Task: estimate the PBEsol result for La6InSn2 (space group P-62m).
Answer: electronic density of states near the Fermi level (within about 0.2 eV) 1.273 states/eV per atom, shear modulus (VRH average) 14.09 GPa, Hill Young's modulus EH 38.49 GPa, elastic stiffness c11 72.59 GPa, elastic stiffness c12 43.03 GPa and elastic stiffness c13 39.25 GPa

Q: What does r2SCAN give for an As atom occupying a Ru lattice site (AsRu) in Ru₂Al₃ (space group I4/mmm) (1 out of 10)?
A: The ΔE_sub is 3.1 eV.

Task: estimate the MACE-MPA-0 (machine-learned potential) result for the (311) surface of Fe3Ge (space group Pm-3m) (5.4 Å film).
Answer: γ_surf 2.0 J/m²

Task: estimate the PBEsol+DMFT result for a thin film exposing the (112̄0) face of SrPdSb (with a thickness of about 9 Å, orientation given in the ordered crystal's own axes).
Answer: largest long-lived d-shell local moment in the paramagnetic state 0.030 μB, largest instantaneous d-electron local moment 0.585 μB and quasiparticle mass enhancement 1.005

Q: What does HSE12s give for Sc₂Ir₆B (space group Fm3̄m)?
A: The electronic density of states near the Fermi level (within about 0.2 eV) is 0.325 states/eV per atom.

Q: What does HSE06 give for the (101̄0) facet of Hf₆AgSb₂ (space group P6̄2m) (d_slab = 6.7 Å)?
A: The theoretical band gap is 0.0 eV.

Q: What does PBEsol give for the (112̄0) facet of LiSrP (space group P6₃/mmc) (d_slab = 8.7 Å)?
A: The CBM depth below vacuum is 2.3 eV.

Q: What does PET-MAD-S 1.6 (machine-learned potential) give for a neutral Zr-on-Hf antisite (site 2 of 2) in Hf4ZrTiN6 (space group P3) (36-atom cell, from the pure elements)?
A: The formation energy E_f is -0.1 eV.